Computed values

monoclinic HfO2 [P21/c], C on O's site next to La on Hf's site, charge -1, at a 4-fold site of O, C1 symmetry
functional: RPBE at r²SCAN's lattice
bond length r(C–O) in the defect centre: 1.577 Å